First-principles data

We ran PET-OMAD-S (machine-learned potential) on KLiMgSe2 (space group I-4m2, tetragonal) and found that its E_form is -1.3 eV atom⁻¹.

When NbGa (space group Cmcm, orthorhombic) is calculated with PBEsol, the E_form is -0.4 eV atom⁻¹.

When Hg4SSeTe2 (space group R3m) is calculated with r2SCAN, the E_form is -0.2 eV atom⁻¹.

We ran LAK on Sn4SeS3 (space group Cm) (remark: doubtful: it includes the strain energy of another functional's geometry) and found that its E_form is -0.4 eV atom⁻¹.

We ran BEEF-vdW on Cd6ZnSe7 (space group R3m, rhombohedral) (remark: doubtful: it includes the strain energy of another functional's geometry) and found that its E_form is -0.6 eV atom⁻¹.

When CaTlN (space group P4/nmm) is calculated with r²SCAN+D3(BJ) (remark: doubtful: it includes the strain energy of another functional's geometry), the E_form is -0.5 eV atom⁻¹.

When RbSnP (space group P3m1, trigonal) is calculated with RPA@r²SCAN, the E_form is -0.4 eV atom⁻¹.

We ran vdW-DF3-opt1 on Hf2Zn2Sn (space group Cmmm, orthorhombic) and found that its E_form is -0.3 eV atom⁻¹.